crystal, symmetry, case, theory, electron work function [eV]
LaGa2Si2(10-11) surface, P-3m1, thickness t = 13.0 Å, mBEEF, 3.87